Compound & Symmetry & Case & Method & Remark & ΔE$_f$ [eV] \\
\hline
SrPbHf$_2$O$_6$ & #44 & neutral oxygen vacancy (site 2 of 3), 30-atom supercell, referenced to the pure elements & hybrid DFT (HSE06) & - & 5.90 \\
Zn$_3$Sn$_2$O$_7$ & #36 & neutral hydrogen interstitial, 48-atom supercell, referenced to the pure elements & optB88-vdW & doubtful: it includes the strain energy of another functional's geometry & 0.68 \\
VMo$_3$Ge$_5$Si$_3$ & #6 & neutral vanadium-on-molybdenum antisite defect (site 1 of 3), 24-atom supercell, referenced to the pure elements & OFR2 & doubtful: it includes the strain energy of another functional's geometry & 0.29 \\
MgSnO$_2$ & #39 & neutral fluorine interstitial, 32-atom supercell, referenced to the pure elements & HSE06+D3(BJ) & doubtful: it includes the strain energy of another functional's geometry & -1.68 \\
LiCuIn$_2$S$_4$ & #82 & neutral lithium vacancy, 40-atom supercell, referenced to the pure elements & SevenNet-0+D3(BJ) (machine-learned potential) & - & 2.57 \\
PtAu$_{15}$ & #187 & neutral gold vacancy (site 1 of 5), supercell of 32 atoms, under platinum-rich conditions & PET-OMat-S (machine-learned potential) & - & 0.27 \\
GaAl$_5$Sb$_6$ & #146 & neutral antimony-on-gallium antisite defect, 48-atom supercell, referenced to the pure elements & hybrid DFT (HSE06) & - & 1.94 \\
Zr$_3$NbC$_2$N$_2$ & #187 & neutral carbon vacancy, 32-atom supercell, referenced to the pure elements & PET-OMat-S (machine-learned potential) & - & 0.80 \\
Hf5Fe2Au & I4/mcm & neutral Au vacancy, 32-atom cell, from the pure elements & LAK & doubtful: it includes the strain energy of another functional's geometry & 2.32 \\
HfZr$_3$N$_4$ & #187 & neutral nitrogen vacancy (next to 6 Zr), 32-atom supercell, referenced to the pure elements & OFR2 & doubtful: it includes the strain energy of another functional's geometry & 3.82 \\
Hg$_6$S$_2$Se$_3$Te & #115 & neutral mercury vacancy (site 2 of 3), 24-atom supercell, referenced to the pure elements & PET-MAD-S 1.6+D3(BJ) (machine-learned potential) & - & 0.93 \\
KCu$_2$BiCl$_6$ & #2 & neutral argon interstitial, 30-atom supercell, referenced to the pure elements & hybrid DFT (HSE06) & doubtful: it includes the strain energy of another functional's geometry & 0.77 \\